Calculated properties

PBE+D3(BJ) run on CdGeCl₆ in R3, no. 146 finished: static εr = 6.7